DFT results

ωB97M-V//r2SCAN+rVV10 predicts that the etch step HF(g) → F (on 1 Y) + H (on 1 O) (HF splitting its H-F bond, starting over Y and O) on F-covered bixbyite Y2O3(111) with 9.3 F atoms per nm² (surface unit cell of 1.94 nm²) (remark: not checked against measurements; the surface has many forms, and lower ones may exist) has an adsorption energy before reaction (negative if bound) of -0.64 eV and an energy change from the separated reactants to the product of -1.58 eV.